{"formula": "the reactant complex of the gas-phase protolysis AlH(CH3)Cl + HCl → AlHCl2 + CH4", "case": "singlet", "xc": "ωB97X-D3(BJ)", "molar entropy at 298 K and 1 bar referenced to the isolated reactants [J/(mol K)]": -119.8, "net Hirshfeld charge on the first reactant moiety [e]": -0.21}